{"compound": "amorphous In-Ga-Zn oxide (In:Ga:Zn = 1:1:2)", "system": "Zn atom (with a share of the trapped electrons; neighbours O at 1.95, 2.05 and 2.16 Å; nearest metal Ga at 2.39 Å; 3.61 Å from the defect) at an O vacancy holding one H (charge -1; as H on metal; the missing O was bonded to 1 Ga and 2 Zn; nearest metals Zn at 1.6 Å, Zn at 1.9 Å, Ga at 2.0 Å, Zn at 2.9 Å and Ga at 3.3 Å)", "method": "HSE06 on r2SCAN geometries", "remark": "such values missed their lab check; a learned potential made the glass; it may ionize in a larger cell; metals trap two of the electrons, and in HSE06 such forms are almost never as stable as charge +1", "⁶⁷Zn quadrupolar coupling constant C_Q [MHz]": 25.7, "EFG asymmetry parameter η": 0.86}
{"compound": "aqueous equilibrium C4H16N3³⁺ ⇌ C4H15N3²⁺ + H⁺", "system": "ligand, in any protonation state: diethylenetriamine", "method": "r2SCAN-D4/SMD//B3LYP-D4 with no outer waters and a literature proton hydration energy", "remark": "the same calculation in ωB97M-V/SMD missed its lab check; the method's mean absolute error on like measurements is 3.4 log units", "pKa (25 °C)": 1.9}
{"compound": "a-In-Zn-O (cation ratio In:Zn = 5:1)", "system": "In atom (bonded to 6 O; 3.79 Å from the defect) at an O vacancy holding two H (charge 0; as two H on metals; the missing O was bonded to 3 In; nearest metals In at 2.0 Å, In at 2.1 Å, In at 2.3 Å, In at 2.8 Å and In at 3.3 Å)", "method": "LAK on r2SCAN geometries", "remark": "such values missed their lab check, which had only other elements; a learned potential made the glass", "nuclear quadrupole interaction constant C_Q(¹¹⁵In) [MHz]": 205}
{"compound": "reaction of Mo(acac)2* with H* to form Mo(acac)* and Hacac* on the Mo(321) surface", "system": "Hacac: acetylacetone (enol), acac: acetylacetonate", "method": "RPBE//rev-vdW-DF2", "remark": "this method puts whole depositions too far uphill", "reaction energy relative to isolated adsorbed species, without coadsorbate interactions [eV]": -0.12}
{"compound": "S/graphene (single adatom)", "method": "GGA-PBEsol", "remark": "not checked against measurements", "adsorption energy relative to the free atom (negative = bound) [eV]": -1.023}
{"compound": "4H-SiC", "space_group": "P63mc", "system": "Tc on Si's site, on the quasi-cubic site of Si, net spin 2 μB at charge +1 and 1 μB at charge 0", "method": "DD-r2SCAN", "transition level ε(0/+) measured from the VBM [eV]": 1.85, "transition level ε(0/+) measured down from the CBM [eV]": 1.65}
{"compound": "interstitial-type H defect near the boundary of non-crystalline HfO2 on non-crystalline InGa3Zn2O8", "system": "0.6 Å deep in the amorphous InGa3Zn2O8 measured from interface #2, number of bonds: 1 to O for charge +1 e, 1 to Ga and 1 to Hf for charge -1 e", "method": "HISS", "remark": "one site in one model; one charge is only metastable; the same calculation in HSE06 missed its lab check", "(+1/0) charge transition level above the VBM of amorphous InGa3Zn2O8 [eV]": 6.23}
{"compound": "amorphous In-Ga-Zn oxide (In:Ga:Zn = 4:2:3)", "system": "Ga atom (bonded to 4 O; 2.83 Å from the defect) at interstitial H (charge -1; as a hydroxyl; nearest metals Zn at 2.6 Å, In at 2.6 Å, In at 2.7 Å, Ga at 2.8 Å and Ga at 3.1 Å)", "method": "r²SCAN", "remark": "not checked against measurements; a learned potential made the glass; it may ionize in a larger cell; metals trap two of the electrons, and in HSE06 such forms are almost never as stable as charge +1; without the cell's charged background, about 0.2 eV higher per unit of positive charge; with the core hole its sign may differ", "Ga 1s XPS binding energy shift (initial-state approximation) referenced to the mean of all Ga sites in the defect-free film [eV]": -0.01, "initial-state ΔBE(Ga 1s) vs. the same atom without the defect [eV]": 0.11}
{"compound": "wurtzite Ga0.75Sc0.25N with Gd on 8.33% of the cation sites", "system": "stress-free, one quasi-random Ga32Sc12Gd4N48 cell, single domain", "method": "GGA-PBEsol", "remark": "not checked against measurements", "elastic tensor component C11 [GPa]": 255, "elastic tensor component C12 [GPa]": 135, "elastic tensor component C13 [GPa]": 115, "elastic tensor component C33 [GPa]": 214, "elastic tensor component C44 [GPa]": 68}
{"compound": "(0001)-oriented Ru with a (2×2) superstructure of hcp-bound O (one O per four surface Ru atoms)", "system": "full inhibitor layer of (dimethylamino)trimethylsilane (bound by SiMe3(NMe2) → SiC3H9* + C2H6N*), surface cell area 1.76 nm², 1.1 molecules nm⁻²", "method": "optB88-vdW//r2SCAN+rVV10", "remark": "r2SCAN+rVV10 missed its lab check on layers' densities and losses", "reaction energy per molecule, averaged over the layer [eV]": -2.02, "reaction energy of putting back the most weakly held molecule [eV]": -1.99}
{"compound": "Re-doped 2H-MoS2 (P63/mmc, 12.5% of Mo sites substituted, 2.3×10²¹ cm⁻³)", "system": "bulk layered material, ordered neutral dopants, lattice constants fixed at pristine r2SCAN+rVV10 values, SOC neglected", "method": "TASK on r2SCAN+rVV10 geometries", "remark": "the same calculation in HSE06 missed its lab check; the band edge that is followed isn't the host's outermost in this method", "computed dopant-induced band-gap change ΔEg between host-derived band edges [eV]": -0.025}
{"compound": "aqueous-phase attack of the H2PO4⁻ ion that cleaves the Si–N bond of Si(NH2)3-NHSiH3 (a cluster representing silicon nitride)", "system": "with 3 extra explicit water molecules and 1 M etchant, via an associative route", "method": "r2SCAN-D4/SMD//B3LYP-D4", "remark": "this method missed its lab check", "ΔG of the reactant complex vs. separated reactants (25 °C) [kJ mol⁻¹]": 0.4, "G_rel of the 1st TS (forming Si–O bond, 25 °C, zero at separated reactants) [kJ mol⁻¹]": 25.6, "G_rel of the 1st intermediate (adduct, T = 25 °C, referenced to separated reactants) [kJ mol⁻¹]": -24.8, "ΔG‡(TS2, H transfer) measured from the separated reactants at 25 °C [kJ mol⁻¹]": -19.6, "ΔG(IM2) relative to isolated reactants (adduct, T = 25 °C) [kJ mol⁻¹]": -19.1, "G(TS3, Si-N breaking) − ΣG(isolated reactants) at 25 °C [kJ mol⁻¹]": -1.0}